Ba3I5Cl (P2_1/m) | PBE | density 2.75 g/cm³ | energy above competing phases 42 meV/atom | cohesive energy 3.44 eV/atom
FeK4Te3O12 (R-3m) | r2SCAN | density 4.86 g/cm³ | energy above competing phases 50 meV/atom | cohesive energy 3.89 eV/atom
RbPt4Tl intermetallic (Cm) | LDA | density 14.17 g/cm³ | states at Fermi level 0.44 per eV per atom
Zr6RuSn2 intermetallic (P-6) | r2SCAN | density 7.41 g/cm³ | energy above competing phases 101 meV/atom | cohesive energy 5.65 eV/atom | states at Fermi level 0.65 per eV per atom